DFT-HSE06 gives CsSiH [P21/m] a theoretical smallest direct gap of 1.609 eV.
CAM-B3LYP gives Al7NSb6 [I-4m2] (remark: doubtful: the k-mesh, or the interpolation on it, may be too coarse) a theoretical smallest direct gap of 5.640 eV.
DFT-HSE06 predicts that H2Ca2O3 [P-3m1] (-1.6% uniaxial strain along [11-20]) has a theoretical smallest direct gap of 5.704 eV and a median energy of the optical transitions of 11.78 eV.
DFT-HSE06 predicts that Ag2Bi2ZrO4Se2 [No. 139] (+1.5% biaxial strain in the (001) plane) has a theoretical smallest direct gap of 1.726 eV and a median energy of the optical transitions of 4.984 eV.